At the r²SCAN+U level, a (1 2 1)-oriented tin(II) tungstate surface (space group Pnna) shows a specific surface energy of 0.4 J/m^2.

According to DFT (r2SCAN), a (0 0 1)-oriented Cu2Be7SnTe10 surface (space group P-42_1m) has a specific surface energy of 0.4 J/m^2.

At the DFT (r2SCAN) level, a (11-20)-oriented MgSi10C10 surface (space group P3m1) shows a specific surface energy of 2.8 J/m^2.

At the DFT (PBEsol) level, the (001) surface of BaRh2Ge2 (space group I4/mmm) shows a specific surface energy of 0.8 J/m^2.

According to DFT (PBEsol), the (10-10) surface of CrTaN2 (space group P63/mmc) has a specific surface energy of 2.6 J/m^2.

At the DFT (r2SCAN) level, a (3 3 1)-oriented Heusler LiPd2Ga surface shows a specific surface energy of 1.2 J/m^2.

At the DFT (r2SCAN) level, a (10-11)-oriented Mn2Al8C5 surface (space group R-3m) shows a specific surface energy of 1.3 J/m^2.

At the DFT (r2SCAN) level, the (010) surface of SrIrO4 (space group Cm) shows a specific surface energy of 0.3 J/m^2.

According to r²SCAN+rVV10, a (2 0 1)-oriented surface of YScO2(O2) (space group Cm) has a specific surface energy of 1.2 J/m^2.

According to DFT (r2SCAN), a (1 0 0)-oriented SrSc4Si5O17 surface (space group P2_1/m) has a specific surface energy of 1.1 J/m^2.

At the DFT (r2SCAN) level, a (0 0 1)-oriented FeCo4Ni2CuB4 surface (space group Pm) shows a specific surface energy of 2.7 J/m^2.

According to r²SCAN+rVV10, a (1 0 0)-oriented GeOsSe surface (space group Pmn2_1) has a specific surface energy of 1.7 J/m^2.

At the DFT (PBEsol) level, a (0 0 1)-oriented Zr2ZnSi2As2 surface (space group P-4m2) shows a specific surface energy of 1.1 J/m^2.

According to DFT (r2SCAN), the (110) surface of Y2Au6In (space group I4/mmm) has a specific surface energy of 0.8 J/m^2.

At the DFT (r2SCAN) level, the (01-1) surface of Pb3CrO6 (space group P-1) (no spin) shows a specific surface energy of 0.3 J/m^2.

At the r²SCAN+rVV10 level, a (0 0 1)-oriented Li2CaSnS4 surface (space group I-42m) shows a specific surface energy of 0.5 J/m^2.